Calculations on a Si vacancy with added H near the interface of SiO2 on the polar faces of 4H-SiC (0.7 Å into the 4H-SiC from interface 1, the Si face, (0001), of 4H-SiC against SiO2) with TASK (remark: one site in one model; the same calculation in HSE06 missed its lab check) yield a -2/-3 CTL referenced to the 4H-SiC VBM of 2.34 eV.